Calculated properties

crystal & symmetry & system & method & remark & ionisation energy [eV] \\
\hline
ordered WS1.5Te0.5 & Cm & sheet, 1 ML & rVV10 & doubtful & 5.9 \\
germanium & P43212 & (100) facet, 14.8 Å thick hydrogen-passivated film & DFT (r2SCAN) & - & 5.0 \\
lead(IV) oxide & Pnma & (100) facet, 12.2-Å-thick slab & DFT (r2SCAN) & - & 7.2 \\
YWN3 & Pmc21 & (010) facet, 11.8-Å-thick slab & hybrid DFT (HSE06) & - & 5.6 \\
chromium disulfide & R3m & sheet, 3 monolayers & HSE06+D3 & doubtful & 6.2 \\
PbMn2Cl6 & P-31m & (11-20) facet, 12.9-Å-thick slab & DFT (PBEsol) & - & 5.8 \\
lead(II) iodide & P3m1 & sheet, 1 ML & HSE12 & - & 7.1 \\
InGa2P2Sb & Cm & (010) surface, 6.2 Å film & DFT (r2SCAN) & - & 5.3 \\